Simulation summary

Compound; Space group; Method; Result
TeO3; Pnma; DFT-HSE06; calculated Eg^dir 2.87 eV
intermetallic Mg2Rh3Ga; P-3m1; DFT-r2SCAN; E_form -0.65 eV per atom